gas-phase abstraction Cu(iPr-amd) + H → Cu(CH3CH(CH3)NC(CH3)NC(CH3)CH3) + H2, iPr-amd: N,N'-diisopropylacetamidinate
functional: ωB97X-D3(BJ)
Hirshfeld charge on the Cu in the first product: 0.34 e
H-H distance (new bond in the second product): 0.76 Å
H-H Mayer bond order (new bond in the second product): 1.00